Computed values

With BLYP, we obtain for a (100)-oriented surface of intermetallic CaCu2Zn2 [No. 139] (4.1 Å film) (remark: doubtful: it includes the strain energy of another functional's geometry) a surface energy σ of 0.89 J m⁻².